Calculated properties

| Crystal | Space group | System | Theory | Dopant acceptor level above the VBM [eV] | Depth of the defect's deepest level from the nearer band edge [eV] |
|---|---|---|---|---|---|
| Mg₁₅Os₆As₂H₃₆ | Imm2, no. 44 | substitutional lithium on the magnesium site (Li_Mg) | r²SCAN, against HSE06's band edges | 0.92 | 0.92 |